{"formula": "ZnInGaO4 (zinc indium gallium oxide)", "sg": "R3m", "case": "B_Ga defect, ordered host, 1×10²⁰ defects per cm³ in charge state 0", "xc": "HSE06 (partly with r²SCAN force constants) + T-matrix and Boltzmann transport", "remark": "the same calculation in r2SCAN missed its lab check; the real, disordered material conducts heat much less well", "lattice thermal conductivity at 300 K (along c) [W/(m K)]": 15.9}